formula & system & method & remark & segregation energy from its most stable site in bulk Al (negative if bound) (most stable site) [eV] \\
\hline
Cu at the grain boundary of a Σ5 (001) twist bicrystal of fcc Al & with 1.25 solute atoms per square nanometre & r2SCAN & this method missed its lab check & -0.28 \\